Simulation summary

Co1 Ge1 Pr1 (0 0 1) surface (P4/nmm, No. 129), no spin by r2SCAN meta-GGA → work function Φ 2.36 eV
Au4 Na1 Y2 (0 0 1) surface (I4/mmm, No. 139) by r2SCAN meta-GGA → work function Φ 2.03 eV
N2 Th1 Y1 (10$\bar{1}$7) surface (R$\bar{3}$m, No. 166) by r2SCAN+rVV10 → work function Φ 2.52 eV
Ag1 Au1 Pd1 Zr1 (1 0 0) surface (Pmn2$_{1}$, No. 31) by r2SCAN meta-GGA → work function Φ 4.51 eV
SrFe2As2 (I4/mmm), (107) surface by r2SCAN meta-GGA → work function Φ 3.39 eV
C2 Hf1 Ta1 (10$\bar{1}$4) surface (R$\bar{3}$m, No. 166) by r2SCAN meta-GGA → work function Φ 3.46 eV
AcSnGe (Cmcm), (151) surface by DFT-LDA → work function Φ 3.29 eV
B4 Ca1 Ni4 (3 1 0) surface (P4$_{2}$/n, No. 86), no spin by r2SCAN meta-GGA → work function Φ 4.07 eV
Ni1 Tc3 (0001) surface (P6$_{3}$/mmc, No. 194), no spin by r2SCAN meta-GGA → work function Φ 5.16 eV
Ti3Mo4 (R-3m), (10-17) surface by r2SCAN meta-GGA → work function Φ 4.61 eV
Ir1 Pd2 Ti2 (1 0 5) surface (I4/mmm, No. 139) by r2SCAN meta-GGA → work function Φ 4.34 eV
Ba1 Cu1 Ge1 (1 0 1) surface (Pnma, No. 62) by r2SCAN meta-GGA → work function Φ 2.04 eV
O6 Ti8 Yb1 (0 0 1) surface (C2/m, No. 12) by r2SCAN meta-GGA → work function Φ 2.46 eV
Bi1 Ca2 O7 Ru2 (3 1 0) surface (Cmc2$_{1}$, No. 36) by r2SCAN+rVV10 → work function Φ 3.63 eV
Pt2 Re1 (0 1 5) surface (Immm, No. 71) by r2SCAN meta-GGA → work function Φ 5.55 eV
Nb5 O16 Ru3 (1 1 0) surface (P$\bar{4}$2$_{1}$m, No. 113) by r2SCAN meta-GGA → work function Φ 5.23 eV